formula, space group, system, theory, remark, result
4H-silicon carbide, "P63mc, no. 186", "vanadium atom occupying a Si lattice site complexed with an Al atom occupying a Si lattice site, 4H polytype, charge -1, spin 1/2, on the hexagonal site of Si and the quasi-cubic site of Si, about Cs symmetry, nucleus: Si with 4 C at 1.84 to 1.90 Å, 3.11 Å from the atom with the most spin, mean of 2 alike", HSE06, the isotropic part lacks core polarization, principal ²⁹Si hyperfine value (smallest in size) -24.8 MHz; principal ²⁹Si hyperfine value (middle in size) -25.2 MHz; principal ²⁹Si hyperfine value (largest in size) -29.9 MHz
individual magnesium atom adsorbed on Si(111) whose outermost atoms are each terminated by one chlorine atom, -, -, HSE06//r2SCAN+rVV10, "the same calculation in r2SCAN+rVV10 missed its lab check on barriers; the adatom is metastable, as it's lower once it enters or rearranges the surface; the program warned about an electronic state", hopping diffusion barrier in the easiest direction 0.351 eV
HfO2 on InGa3Zn2O8 (both amorphous), -, O atom (bonded to 3 Hf at 2.05 to 2.30 Å; 2.6 Å from the defect's centre; 1.7 Å into the amorphous HfO2 from the interface) at an O vacancy (charge +2; 1.1 Å into the amorphous HfO2 from the interface) in a stack, HSE06 ΔSCF, atoms' shifts narrowly missed their lab check; one small model of the interface; includes a wider rearrangement of the stack, core-level O 1s binding-energy shift (relative to the mean line inside the amorphous HfO2 without the defect) 0.63 eV
ordered Ga0.75Al0.25P, "P-43m, no. 215", "Hf_Al center, alloy with ordered site occupancies", G0W0@r2SCAN + r2SCAN relaxation energies, "spin-orbit coupling matters here, and is left out; less sure for a partly filled d or f shell; not converged with the cell's size; not checked against measurements", transition level above valence band (+1/0) 1.89 eV
β-ZrF4(100) decorated with a single ZrF4 unit, -, "ligand transfer F* + HBr → Br* + HF, which hands Br to the added Zr atom (originally bonded to 6 F), 1.54 nm^2 surface supercell", transition-state theory on rev-vdW-DF2//r2SCAN+rVV10, r2SCAN+rVV10 missed its lab check on barriers; the products lie above the transition state, "log10 of the rate of crossing the barrier in s⁻¹ (from the gas at 1 Torr, per free site, 150 °C) 2.3; log10 of the rate of crossing the barrier in s⁻¹ (from the gas at 1 Torr, per free site, 250 °C) 2.3; log10 of the rate of crossing the barrier in s⁻¹ (from the gas at 1 Torr, per free site, 350 °C) 2.2; log10 of the rate constant of crossing the barrier in s⁻¹ (from the adsorbed state, 150 °C) 8.8; log10 of the rate constant of crossing the barrier in s⁻¹ (from the adsorbed state, 250 °C) 9.6; log10 of the rate constant of crossing the barrier in s⁻¹ (from the adsorbed state, 350 °C) 10.1"
amorphous In-Zn oxide (In:Zn = 1:3), -, "Zn atom (bonded to 4 O; 3.11 Å from the defect) at an O vacancy (charge 0; the missing O was bonded to 2 In and 2 Zn; nearest metals Zn at 1.8 Å, In at 2.2 Å, In at 2.2 Å, Zn at 2.4 Å and Zn at 3.1 Å)", r2SCAN, not checked against measurements; a learned potential made the glass; it may ionize in a larger cell; with the core hole its sign may differ, initial-state Zn 1s binding-energy shift (relative to its element's mean in the defect-free film) 0.48 eV; initial-state Zn 1s binding-energy shift (relative to the same atom without the defect) 0.13 eV
c-boron phosphide, -, Pd_i center, r2SCAN, the spin is unsure; a lower state may be missing, "unpaired electrons (charge +1) 1; unpaired electrons (charge 0) 0.0; local moment on the Pd atom (charge +1, in its PAW sphere) 0.13 μB"
reaction Rh(acac)(CO)2* + H* → Rh(CO)2* + Hacac* on Rh(100), -, "Hacac: acetylacetone (enol), acac: acetylacetonate", optB88-vdW//rev-vdW-DF2, the same calculation in rev-vdW-DF2 missed its lab check; DFT didn't follow the whole path, activation barrier from the separately adsorbed reactants 1.53 eV
"MoSSe bilayer on the AbA BcB-to-AbA CaC sliding path, upper layer Se-Mo-S and lower layer S-Mo-Se (bottom to top)", -, "+4% in-plane biaxial strain, sites labeled bottom to top, uppercase for anions and lowercase for cations", optB86b-vdW, not checked against measurements; sensitive to the choice of valence shells, energy of a shear domain wall (Frenkel-Kontorova model) 0.836 eV/nm; energy of a tensile domain wall (Frenkel-Kontorova model) 1.353 eV/nm; width of a tensile domain wall (Frenkel-Kontorova model) 5.47 nm
pre-reactive complex for gas-phase ligand exchange between YCl3 and SiH3N(CH3)2 to give Y(N(CH3)2)Cl2 and SiH3Cl, -, S = 0, ωB97X-D3(BJ), -, Y-Cl distance (bond that the reaction breaks) 2.47 Å; Y-Cl Mayer bond order (bond that the reaction breaks) 0.94; Si-N distance (bond that the reaction breaks) 1.79 Å; Si-N Mayer bond order (bond that the reaction breaks) 0.85; Y-N distance (bond that the reaction forms) 2.38 Å; Y-N Mayer bond order (bond that the reaction forms) 0.38
2H-molybdenum diselenide, "P63/mmc, no. 194", Ir_Mo center, DD-RSH-CAM, -, "distance from the Ir atom to its nearest neighbour, Se (charge +1) 2.43 Å; displacement of the Ir atom from the lattice site (charge +1) 0.31 Å; distance from the Ir atom to its nearest neighbour, Se (charge 0) 2.44 Å; displacement of the Ir atom from the lattice site (charge 0) 0.31 Å; distance from the Ir atom to its nearest neighbour, Se (charge -1) 2.39 Å; displacement of the Ir atom from the lattice site (charge -1) 0.63 Å"
reaction cyclo[CH2CH2CH2CH2CHCH]* → cyclo[CH2CH2CH2CHCHCH]* + H* on Mo/Si-terminated tetragonal MoSi2(110), -, -, RPBE//rev-vdW-DF2, -, activation barrier from the adsorbed reactant 0.96 eV; energy of the transition state relative to the gas-phase reactant 0.97 eV
hydroxylated wurtzite ZnO(0001) surface with 5.6 OH per nm² in bridge sites, -, "surface O atom (bonded to H and Zn; accepting an H bond from O; 0.6 Å above the adsorbate-free surface's top heavy atom) beside the adsorbed product of the step OH* + H2O2 → OOH* + H2O, adsorption density 0.92 nm⁻²", HSE06 ΔSCF on r2SCAN+rVV10 geometries, the slab has an unscreened polarization field; the slab's own field lowers the top's lines by roughly 0.2 eV against the substrate's; the product may have lower forms, "core-level O 1s binding energy (from the vacuum level of the adsorbate-free surface, calibrated to one measured line) 534.18 eV; core-level O 1s binding-energy shift (relative to the substrate's own line) 1.06 eV"
amorphous HfAl2O5 network, -, one Ar atom, PBE0-D3(BJ) on r2SCAN+rVV10 geometries, "not checked against measurements; a learned potential made the glass; in some cells counted from a lower form of the glass, or the top is approximate, as no saddle converged, or one of the path's saddles is unconfirmed, so the barrier may be too low, or a lower path may be missing", "barrier to diffusion (highest point of the easiest path through the glass, relative to the lowest site, median over 5 cells) 3.64 eV"
"Si DB with three C nearest neighbours near the interface of SiO2/4H-SiC, polar faces", -, "0.8 Å into the 4H-SiC from interface 1, the Si face, (0001), of 4H-SiC against SiO2, total charge 0, reaction: Si• + HCl → Si-Cl + H", r2SCAN+rVV10, one path at one site in one model; not checked against measurements, reaction energy from separated reactants to separated products 1.33 eV
amorphous In-Ga mixed oxide with a molar In-to-Ga ratio of 1:5, -, "Ga atom (neighbours O at 1.89, 1.94, 1.97 and 2.04 Å; H at 1.58 Å; nearest metal Ga at 2.96 Å; 1.58 Å from the defect) at interstitial H (charge -1; as H on metal; nearest metals Ga at 1.6 Å, Ga at 1.9 Å, Ga at 2.6 Å, Ga at 2.9 Å and Ga at 3.0 Å)", LAK on r2SCAN geometries, such values missed their lab check; a learned potential made the glass; usually not the lowest form at this charge, quadrupole coupling C_Q of ⁷¹Ga -22.4 MHz; field-gradient asymmetry η 0.70
Mn in place of one Ru atom 2.3 Å below the Ru(10-11) surface, -, -, rev-vdW-DF2, -, height of Mn above the clean surface's top atoms -2.26 Å; displacement of Mn from the lattice site 0.02 Å; distance from Mn to the nearest Ru 2.46 Å; Bader charge of Mn 0.49 e; change in the slab's magnetic moment 0.5 μB; largest displacement of a host atom 0.06 Å
ferroelectric orthorhombic hafnia, -, "C_O–C_O, charge state +2, 4-fold coordinated O site, C1 symmetry", RPBE at r2SCAN's lattice, -, bond length C-C (at the defect) 1.267 Å
reaction in which gaseous PtCl2(CO)2 and Al(N(CH3)2)3 swap ligands to produce gaseous Pt(N(CH3)2)Cl(CO)2 and Al(N(CH3)2)2Cl, -, -, collision-limit rate theory on PW6B95-D3(BJ)//ωB97X-D3(BJ), "not checked against measurements; no saddle was found, and the real rate may be far lower; one step's saddle wasn't found in DFT; the pair may be trapped as a complex", "log10 of an upper bound on the rate constant in cm³ molecule⁻¹ s⁻¹ (100 °C, high-pressure limit) -9.8; log10 of an upper bound on the rate constant in cm³ molecule⁻¹ s⁻¹ (200 °C, high-pressure limit) -9.7; log10 of an upper bound on the rate constant in cm³ molecule⁻¹ s⁻¹ (300 °C, high-pressure limit) -9.7; log10 of an upper bound on the rate constant in cm³ molecule⁻¹ s⁻¹ (400 °C, high-pressure limit) -9.7"
β-silicon nitride, "P63/m, no. 176", "Si_N–Mg_Si, charge -2, spin 1/2, on the N site with 3 Si at a mean 1.74 Å, about Cs symmetry, nucleus: N with 2 Si at 1.64 to 1.65 Å and 1 Mg at 1.89 Å, 3.68 Å from the atom with the most spin", r2SCAN on HSE06 geometries, -, quadrupole coupling eQVzz/h of ¹⁴N 1.67 MHz; net spin on the atom (in its Voronoi cell) 0.017 electrons
"bare θ-TaN(0001), ending in Ta", -, "surface Ta atom (bonded to 3 N, and to O and 2 C of the adsorbate; 0.1 Å above the adsorbate-free surface's top heavy atom) beside reacted Mo(CO)6 (split into C5MoO5 (on Ta) and CO (on Ta)), coverage 1.12 per nm²", PBEsol ΔSCF on r2SCAN+rVV10 geometries, "its lab check passed, but had no case like this; the surface is metastable, as it has a lower form; other products may be lower", core-level Ta 4f7/2 binding-energy shift (relative to the substrate's own line) 0.11 eV
Mo2C, Pbcn, "Zr migration by the vacancy mechanism, on Mo's site, paired with a vacancy of Mo, axes a < c < b", r2SCAN, not checked against measurements; activation energies built on it missed their lab check, migration barrier (within the (010) plane) 2.60 eV; upper bound on the migration barrier (in all three dimensions) 2.67 eV; top of the highest hop in which the guest moves (above the lowest guest-vacancy pair) 1.63 eV
dissociation of adsorbed AlI3 into adsorbed AlI2 and I on Al/Ir-terminated IrAl(110) with 7.8 preadsorbed Cl atoms per nm², -, cell cross-section 1.02 nm^2, rev-vdW-DF2, "this method missed its lab check on clean surfaces' barriers; the layer rearranges into a higher form than its reference, and a lower one may exist; the barrier may be too high, as the path starts above the reactants' lowest state; the saddle is mainly another motion than the bond's breaking", activation barrier from the adsorbed reactant 0.47 eV
the reaction SiH2Cl2* → SiHCl2* + H* on Si-terminated tetragonal WSi2(112) precovered with 4.0 N(CH3)2 per nm², -, 1.24 nm² cell, rev-vdW-DF2, "the barrier may be too high, as the path starts above the reactants' lowest state", Si-H distance in the transition state (breaking bond) 1.66 Å; magnitude of the transition state's imaginary frequency (rigid slab) 79 cm-1; net Bader charge on the adsorbate in the transition state -0.42 e; zero-point correction to the forward barrier -0.06 eV